Computed values

ZrTiN2 in P-3m1, neutral Ti-on-Zr antisite (site 2 of 2), 48-atom cell, from the pure elements by DFT (r2SCAN) => E_f 0.08 eV
Ag5Au4(100) in I4/mmm, 8.6-Å-thick slab by mBEEF (remark: doubtful) => WF 4.42 eV
PtRbCsC2 in P3m1, neutral C_i, relative to the pure elements, supercell of 30 atoms by DFT-PBEsol (remark: doubtful) => E_f 2.77 eV
In2TaTi in P4/mmm by DFT (LDA) (remark: doubtful: it includes the strain energy of another functional's geometry) => formation energy per atom -0.04 eV atom⁻¹
ScIr2Ga4 in R-3m, (0001) surface, 13.8 Å film by TASK => density of states within about 0.2 eV of the Fermi energy 0.448 states/eV per atom
Cu3Au2 in R-3m by DFT (LDA) => density of states within about 0.4 eV of the Fermi energy 0.260 states/eV per atom
In4La3Ge in I4/mcm, Sn_In, sublattice concentration 1/16 by DFT-PBEsol => substitution energy -0.57 eV
AlCd2AgS4 in I-42m, Hg_Al, sublattice concentration 1/4 by r²SCAN+D3(BJ)-ATM (remark: doubtful: the moment doesn't fit the electron count, so bands are partly filled on this k-mesh) => total magnetic moment per cell 0.717 Bohr magnetons, maximum site-projected spin moment 0.083 Bohr magnetons